First-principles data

We ran PW91 on the (010) surface of IrPtSi2 (space group P21/m) (5.4 Å film) (remark: doubtful: it includes the strain energy of another functional's geometry) and found that its E_surf is 1.8 J/m^2.
We ran revPBE+D3(BJ) on the (110) chalcopyrite magnesium silicon arsenide surface (10.5 Å film) (remark: doubtful: it includes the strain energy of another functional's geometry) and found that its E_surf is 1.0 J/m^2.
When the (001) surface of C54 TiSi2 (space group Fddd) (6.4 Å film) is calculated with PBE+rVV10L (remark: doubtful: it includes the strain energy of another functional's geometry), the E_surf is 2.2 J/m^2.
When the (11-20) alpha-lithium aluminium oxide surface (space group R-3m, no. 166) (7.1 Å film) is calculated with SevenNet-l3i5 (machine-learned potential), the E_surf is 2.0 J/m^2.
We ran EAM (force field) on the (100) Cu5Ni surface (space group C2/m, no. 12) (12.2 Å film) and found that its E_surf is 1.5 J/m^2.
When the (101) Pb2Pd surface (space group I4/mcm, no. 140) (4.4 Å film) is calculated with DFT (LDA), the E_surf is 0.8 J/m^2.
We ran PET-MAD-S 1.6 (machine-learned potential) on the (010) zirconium titanate surface (space group P21212, no. 18) (7.7 Å film) and found that its E_surf is 1.4 J/m^2.
When the (11-20) surface of GaAl4P4As (space group R3m) (3.9 Å film) is calculated with DFT (LDA) (remark: doubtful: it includes the strain energy of another functional's geometry), the E_surf is 0.8 J/m^2.
When the (010) surface of MgIn2 (space group C2/m) (8.7 Å film) is calculated with DFT-PBEsol, the E_surf is 0.7 J/m^2.
When the (110) InSc2N3 surface (space group I4/mmm, no. 139) (6.7 Å film) is calculated with vdW-DF-cx (remark: doubtful: it includes the strain energy of another functional's geometry), the E_surf is 1.3 J/m^2.
When the (001) SnAg2BaS4 surface (space group I222, no. 23) (4.2 Å film) is calculated with MACE-MPA-0 (machine-learned potential), the E_surf is 0.3 J/m^2.
We ran PET-OMat-S (machine-learned potential) on the (100) D022 NbNi3 surface (3.6 Å film) and found that its E_surf is 2.4 J/m^2.
When the (101) FeZr2 surface (space group I4/mcm, no. 140) (10.4 Å film) is calculated with DFT-r2SCAN, the E_surf is 1.9 J/m^2.
We ran r²SCAN+D3(BJ) on the (110) Li2ClF surface (space group P4/mmm, no. 123) (7.2 Å film) (remark: doubtful: it includes the strain energy of another functional's geometry) and found that its E_surf is 0.1 J/m^2.
We ran DFT-PBE on the (11-20) LiNbO3-type magnesium metasilicate surface (7.3 Å film) and found that its E_surf is 1.0 J/m^2.
When the (0001) TaGeSi surface (space group P3212, no. 153) (11.1 Å film) is calculated with PET-MAD-S 1.6 (machine-learned potential), the E_surf is 2.0 J/m^2.
We ran rigid-ion Morse (force field) on the (100) SnGeO4 surface (space group Pmn21, no. 31) (7.7 Å film) and found that its E_surf is 2.4 J/m^2.
We ran DFT-PBEsol on the (10-10) Ni3Mo2P surface (space group P63/mmc, no. 194) (8.1 Å film) and found that its E_surf is 2.9 J/m^2.
When the (110) β-GaCo surface (8.2 Å film) is calculated with PET-OMat-S (machine-learned potential), the E_surf is 1.3 J/m^2.
When the (110) surface of RbAu (space group Pm-3m) (8.9 Å film) is calculated with DFT-PBE, the E_surf is 0.2 J/m^2.
When the (110) TiGeSi surface (space group F222, no. 22) (4.3 Å film) is calculated with DFT-PBE, the E_surf is 1.6 J/m^2.
When the (10-10) surface of Ta2NbN3 (space group P-62m) (18.0 Å film) is calculated with DFT-PBEsol, the E_surf is 3.5 J/m^2.
When the (100) TlCu2Se2 surface (space group I4/mmm, no. 139) (5.7 Å film) is calculated with DFT-PBE (remark: doubtful: it includes the strain energy of another functional's geometry), the E_surf is 0.3 J/m^2.
We ran PET-OMat-S (machine-learned potential) on the (110) surface of YSc2In2N5 (space group I4mm) (4.7 Å film) and found that its E_surf is 0.8 J/m^2.
When the (111) surface of fluorite-type CoSi2 (space group Fm-3m) (9.3 Å film) is calculated with DFT (LDA) (remark: doubtful: it includes the strain energy of another functional's geometry), the E_surf is 1.8 J/m^2.
We ran DFT (LDA) on the (11-20) surface of GaAlN2 (space group P3m1) (9.4 Å film) (remark: doubtful: it includes the strain energy of another functional's geometry) and found that its E_surf is 2.3 J/m^2.
We ran DFT-PBEsol on the (001) δ′-dititanium nitride surface (4.4 Å film) and found that its E_surf is 2.0 J/m^2.
In experiments on InP (F-43m), the surface energy is 0.86 J/m² (single crystal, (110) face, indentation bend fracture). When the (10-10) wurtzite indium monophosphide surface (space group P63mc, no. 186) (14.4 Å film) is calculated with DFT-PBE, the E_surf is 0.5 J/m^2.
We ran DFT-PBEsol on the (110) rock-salt calcium monotelluride surface (space group Fm-3m, no. 225) (20.0 Å film) and found that its E_surf is 0.7 J/m^2.
When the (10-10) surface of wurtzite ZnO (space group P63mc) (8.4 Å film) is calculated with PBE+D3(BJ) (remark: doubtful: it includes the strain energy of another functional's geometry), the E_surf is 1.2 J/m^2.
We ran EAM (force field) on the (10-10) titanium monoaluminide surface (space group P-3m1, no. 164) (5.1 Å film) and found that its E_surf is 1.1 J/m^2.
We ran DFT (LDA) on the (110) ZrHfN2 surface (space group P4/mmm, no. 123) (4.6 Å film) (remark: doubtful: it includes the strain energy of another functional's geometry) and found that its E_surf is 2.0 J/m^2.